1. LiAuPbTe2 (space group P2/c): N12 electron effective mass m* 0.39 mₑ
2. Ti$_5$Pb (space group Cmmm, No. 65): PBEsol+DMFT long-time d-shell moment in the paramagnet (maximum over sites) 0.570 μ_B, maximum equal-time d-shell moment 1.739 μ_B, mass enhancement m*/m 1.342